r2SCAN meta-GGA predicts that barium orthovanadate in R-3m (remark: without LO-TO splitting) has a top zone-centre optical mode of 872 cm^-1.
DD-r²SCANH with spin-orbit coupling gives K2SnAs2S6 in P-3 a bandgap difference (lowest direct − fundamental, DD-r2SCANH) of 0.30 eV.